DFT results

formula & system & theory & remark & Bader charge q_mol of the molecule [e] & ratio of the molecule's spin magnetic moment to its gas-phase value & bond distance within the molecule [Å] & maximum atomic displacement of the glass [Å] & ΔE_strain of the amorphous host [eV] & residual strain energy after gas removal [eV] \\
\hline
amorphous ZrO2 & one triplet O2 molecule, at one cell's lowest site, centred 1.36 Å from the nearest atom of the undisturbed glass, closest contact O to Zr 2.32 Å, at rest & r2SCAN+rVV10 & a learned potential made the glass; bonds of the glass change; the search can miss sites where the gas takes an electron or reacts; the gas is partly an ion, which semilocal DFT favours; some of the gas's spin passes to the glass & -0.83 & 0.47 & 1.334 & 1.72 & 3.00 & 0.16 \\